Computed values

| Compound | Symmetry | Case | Functional | Remark | Result |
|---|---|---|---|---|---|
| F-43m InAs containing 5.6×10²⁰ cm⁻³ of Al_In defects (3.12% of In sites) | - | periodic array of neutral dopants, at the undoped r2SCAN+rVV10 lattice, no spin-orbit coupling | HSE06 on r2SCAN geometries | not checked against measurements | host-band free-carrier count per dopant 0.00; theoretical Eg (undoped host) 0.381 eV; theoretical occupied–unoccupied gap of the doped cell on the sampled k-grid 0.409 eV |
| Mo(110) with no preadsorbed species | - | band of the symmetric N-C stretch of CH3 bonded to N (one mode per cell) at the reacting site before the step NMe2* + H* → HNMe2 (earlier: HNMe2 dissociates at a bond to H), 1.1 nm² cell | GGA-PBEsol | not checked against measurements | infrared intensity per cell for polarization perpendicular to the surface 6.5 km/mol |
| amorphous oxide with a metal composition of In:Ga:Zn = 3:2:1 | - | O atom (bonded to 1 In, 1 Ga and 2 Zn; 3.08 Å from the defect) at interstitial H (charge +1; as a hydroxyl; nearest metals In at 2.3 Å, In at 2.5 Å, In at 2.6 Å, Zn at 2.7 Å and In at 2.8 Å) | LAK on r2SCAN geometries | such values missed their lab check; a learned potential made the glass | ¹⁷O quadrupolar coupling constant C_Q 2.29 MHz |
| Ni3Sn4 | C2/m, No. 12 | Ni3Sn4-type structure, axes b < c < a, β = 105°, in tension along [100], other stresses relaxed | r²SCAN | - | smallest nickel–tin separation at maximum stress between atoms that were neighbours at zero strain 2.58 Å; maximum Ni–Sn bond length at peak stress (bonds as defined in the unstrained crystal) 3.20 Å; smallest nickel–nickel separation at maximum stress between atoms that were neighbours at zero strain 2.64 Å; maximum Ni-Ni distance at maximum stress among pairs that are neighbors at zero strain 3.05 Å; smallest tin–tin separation at maximum stress between atoms that were neighbours at zero strain 3 Å; maximum Sn-Sn distance at maximum stress among pairs that are neighbors at zero strain 3.00 Å |
| the aqueous cleavage of the Si-Si bond of SiF3-SiH2F (a cluster model of silicon) by HF2⁻ | - | 3 further explicit waters, etchant at 1 mol/L, associative path | DLPNO-CCSD(T)/CBS//B3LYP-D4 plus ωB97M-V/SMD solvation | this method missed its lab check | G(INT3, adduct) − G(separated reactants) at 25 °C -9.8 kJ/mol; Gibbs energy of the fourth transition state relative to the separated reactants (Si-Si breaks and H transfer, 25 °C) 42.8 kJ/mol; Gibbs free energy of the product complex relative to the separated reactants at 25 °C -174.8 kJ/mol |
| otherwise clean Ge(001)-(2×1) surface | - | reaction SbH2* → SbH* + H* (decomposition of an adsorbed fragment; the group's H moves to a surface Ge atom that is bonded to its site, and its Sb atom bonds to a surface Ge atom that is bonded to its site) at neighbouring atoms of two dimers in one row (Ge-SbH2 and Ge-H), 2.56 nm² cell | rev-vdW-DF2//r2SCAN+rVV10 | not checked against measurements; a state with two lone dangling bonds may have a lower, spin-polarized form | net energy change on reaction, ΔE -0.28 eV |
| amorphous oxide with a metal composition of In:Ga:Zn = 2:1:3 | - | O atom (bonded to 2 In and 2 Zn at 2.06 to 2.17 Å), defect-free, quenched sample 7 | LAK on r2SCAN geometries | such values missed their lab check; a learned potential made the glass | ¹⁷O quadrupolar coupling constant C_Q 3.08 MHz |
| RuSi | Pm-3m | dissolved Ge, rich limits set by the pure elements or spontaneous vacancies, ignoring other compounds | RPBE on r2SCAN geometries | the same calculation in r2SCAN missed its lab check | equilibrium Ea for Si-vacancy-assisted diffusion from the ground-state site, Ru-rich 1.71 eV; equilibrium activation energy for diffusion by the Si vacancy mechanism, relative to its most stable site (Si-rich limit) 2.18 eV |
| a-In-Zn-O (cation ratio In:Zn = 2:1) | - | O atom (bonded to 3 In and 1 Zn; 3.21 Å from the defect) at interstitial H (charge -1; as H on metal; nearest metals In at 1.7 Å, Zn at 1.8 Å, In at 2.1 Å, In at 3.3 Å and In at 3.4 Å) | r²SCAN | such values missed their lab check; a learned potential made the glass; usually not the lowest form at this charge; the sign means little, as η is near 1 | ¹⁷O quadrupolar coupling constant C_Q -2.25 MHz; electric field gradient asymmetry parameter 0.91 |
| Si(111), with one OH on each top Si atom | - | ordered monolayer of the silanetriol C10H7F17O3Si (O-H* + R-Si(OH)3 → O-Si(OH)2R* + H2O, R = 1H,1H,2H,2H-perfluorodecyl), 2.23 molecules per nm², 2 per cell | BEEF-vdW on rev-vdW-DF2 geometries | not checked against measurements; the silanes aren't cross-linked | average reaction energy per adsorbate (uncoated surface and gas as reference, negative = favourable) -1.51 eV |
| bare TiN (100) substrate | - | surface Ti atom (bonded to H and 5 N; 0.1 Å above the adsorbate-free surface's top heavy atom) beside the adsorbed product of the step N2H4 → NHNH2* + H* (N2H4 dissociates at a bond to H), coverage 0.86 per nm² | r2SCAN ΔSCF on r2SCAN+rVV10 geometries | its lab check passed, but had no case like this; the program warned about the relaxation's electronic state; its calibration, in a metal, may not carry over; the product may have lower forms | Ti 2p3/2 binding energy (referenced to the Fermi level, calibrated to one measured line) 455.02 eV |
| gaseous MoBr(CO)2 | - | name: bromodicarbonylmolybdenum | G0W0@ωB97X-D3(BJ)//ωB97X-D3(BJ) | not checked against measurements; a ground state's spin is unsure | binding energy of occupied level 7 counted down from the HOMO, degenerate levels counted once 11.5 eV; binding energy of occupied level 8 counted down from the HOMO, degenerate levels counted once 11.7 eV; binding energy of occupied level 9 counted down from the HOMO, degenerate levels counted once 15.2 eV; binding energy of occupied level 10 counted down from the HOMO, degenerate levels counted once 15.6 eV; binding energy of occupied level 11 counted down from the HOMO, degenerate levels counted once 16.0 eV; binding energy of occupied level 12 counted down from the HOMO, degenerate levels counted once 16.5 eV |